r2SCAN run on Bi2LaO4Br (space group P4/mmm, #123) finished: bulk modulus K = 67 GPa
r2SCAN run on MgSb2O6 (space group C2/m, #12) finished: bulk modulus K = 112 GPa
r2SCAN run on ZrAsTe (space group Immm, #71) finished: bulk modulus K = 69 GPa
r2SCAN run on Ga2ZnPt5 (space group Cmmm, #65) finished: bulk modulus K = 218 GPa
r2SCAN run on Li2CdGeS4 (space group I-4) finished: bulk modulus K = 42 GPa
r2SCAN+rVV10 run on VBO4 (space group I-4, #82) finished: bulk modulus K = 22 GPa
r2SCAN+U run on CoCaF5 (space group C2/c, #15) finished: bulk modulus K = 79 GPa
r2SCAN+D4 run on C6H8O2N3Cl (space group P21/c, #14) finished: bulk modulus K = 12 GPa
r2SCAN run on LiNbO3-type SnZnO3 finished: bulk modulus K = 195 GPa
r2SCAN+U run on V6MgO5F19 (space group P1, #1) finished: bulk modulus K = 23 GPa
r2SCAN+U run on MoCu2O5 (space group C2/m, #12) finished: bulk modulus K = 64 GPa
r2SCAN+rVV10 run on HfSr6Se8 (space group Fm-3m, #225) finished: bulk modulus K = 43 GPa